{"compound": "CoAlGe(100) surface", "space_group": "P4/nmm, No. 129", "system": "9.7 Å slab", "method": "DFT (LDA)", "magnetic moment [μB per atom]": 0.0}
{"compound": "HfU3N4", "space_group": "Pm-3m, No. 221", "method": "hybrid DFT (HSE06)", "magnetic moment [μB per atom]": 0.5}
{"compound": "CoNiCu4(010) surface", "space_group": "Cm, No. 8", "system": "3.7 Å slab", "method": "DFT-PBEsol", "magnetic moment [μB per atom]": 0.4}
{"compound": "FeIr2Ni", "space_group": "I-4m2", "system": "(100) surface, 7.3 Å film", "method": "DFT-PBEsol", "magnetic moment [μB per atom]": 0.8}
{"compound": "NdTe2", "space_group": "P4/nmm, No. 129", "method": "hybrid DFT (HSE06)", "magnetic moment [μB per atom]": 1.0}
{"compound": "Rb2MnCu2Te4", "system": "thin film exposing the (110) face, around 8 Å in thickness, indices relative to the ordered structure's axes, outermost Te exchanged for Se", "method": "DFT (LDA)", "magnetic moment [μB per atom]": 0.3}
{"compound": "NiCu3(11-20) surface", "space_group": "P-6m2, No. 187", "system": "5.0 Å slab", "method": "DFT-PBEsol", "magnetic moment [μB per atom]": 0.1}
{"compound": "MnPdNiGa(100) surface", "space_group": "I-4m2, No. 119", "system": "9.5 Å slab", "method": "MGGAC", "magnetic moment [μB per atom]": 1.2}
{"compound": "PbMnBr4", "space_group": "P2/m, No. 10", "method": "r2SCAN+D3(BJ)+SOC", "magnetic moment [μB per atom]": 0.8}
{"compound": "CaMgV4O10", "space_group": "Amm2", "method": "DFT-PBEsol", "magnetic moment [μB per atom]": 0.2}
{"compound": "Rb4IrO4(100) surface", "space_group": "I4/m, No. 87", "system": "4.1 Å slab", "method": "hybrid DFT (HSE06)", "remark": "not the ground state", "magnetic moment [μB per atom]": 0.3}
{"compound": "DyAgSi", "space_group": "P-62m, No. 189", "method": "HSE12s", "magnetic moment [μB per atom]": 1.7}
{"compound": "SmOF(010) surface", "space_group": "Pnma, No. 62", "system": "3.7 Å slab", "method": "DFT-PBEsol", "magnetic moment [μB per atom]": 1.7}
{"compound": "YFeB(100) surface", "space_group": "P4/nmm, No. 129", "system": "3.5 Å slab", "method": "hybrid DFT (HSE06)", "magnetic moment [μB per atom]": 0.7}
{"compound": "Mn2Ga2Se5", "space_group": "P-3m1", "method": "optB86b-vdW", "remark": "not the ground state", "magnetic moment [μB per atom]": 1.0}
{"compound": "Mg3La2Co2", "space_group": "C2/m", "system": "(100) surface, 14.9 Å film", "method": "DFT-PBEsol", "magnetic moment [μB per atom]": 0.1}
{"compound": "CsCl-type ScCo(110) surface", "system": "13.0 Å slab", "method": "DFT (LDA)", "magnetic moment [μB per atom]": 0.0}
{"compound": "VGeO4", "space_group": "I4_1md, No. 109", "method": "DFT (LDA)", "magnetic moment [μB per atom]": 0.2}
{"compound": "VRh2Ga(100) surface", "space_group": "I4/mmm, No. 139", "system": "5.9 Å slab", "method": "SOGGA", "magnetic moment [μB per atom]": 0.3}
{"compound": "Ti3Au4Al(100) surface", "space_group": "I4/mmm, No. 139", "system": "6.6 Å slab", "method": "DFT (r2SCAN)", "magnetic moment [μB per atom]": 0.4}
{"compound": "Cr5Al(110) surface", "space_group": "P4/mmm, No. 123", "system": "6.1 Å slab", "method": "DFT-PBEsol", "remark": "doubtful", "magnetic moment [μB per atom]": 0.4}
{"compound": "TiCo4Au", "space_group": "F-43m, No. 216", "method": "OFR2", "remark": "doubtful", "magnetic moment [μB per atom]": 0.8}
{"compound": "Ba2CaRuSe6", "space_group": "C2/m, No. 12", "method": "DFT-PBEsol", "magnetic moment [μB per atom]": 0.0}
{"compound": "Cu4MnTe4", "space_group": "I-42m", "system": "(001) surface, 11.8 Å film", "method": "hybrid DFT (HSE06)", "magnetic moment [μB per atom]": 0.4}
{"compound": "PdNi4", "space_group": "I4/m, No. 87", "method": "DFT (r2SCAN)", "magnetic moment [μB per atom]": 0.7}
{"compound": "CoNiCu3Al5(110) surface", "space_group": "P4mm, No. 99", "system": "6.2 Å slab", "method": "r2SCAN+rVV10", "magnetic moment [μB per atom]": 0.1}
{"compound": "CoAg2Al2", "space_group": "Fmmm, No. 69", "method": "DFT (r2SCAN)", "magnetic moment [μB per atom]": 0.4}
{"compound": "MnCoSn4", "space_group": "I422", "method": "hybrid DFT (HSE06)", "magnetic moment [μB per atom]": 0.8}
{"compound": "U2Ni2Sn", "space_group": "P4/mbm, No. 127", "method": "DFT (r2SCAN)", "magnetic moment [μB per atom]": 0.4}
{"compound": "CrAl12", "system": "thin film exposing the (001) face, ~8 Å thick", "method": "DFT (r2SCAN)", "magnetic moment [μB per atom]": 0.1}
{"compound": "VSn3S3Se5", "space_group": "Pm", "method": "rVV10", "magnetic moment [μB per atom]": 0.1}
{"compound": "LaCo2(11-20) surface", "space_group": "P6/mmm, No. 191", "system": "5.8 Å slab", "method": "HISS", "remark": "doubtful: the cells may be in different spin or electronic states, so their differences needn't come from the stated change", "magnetic moment [μB per atom]": 1.0}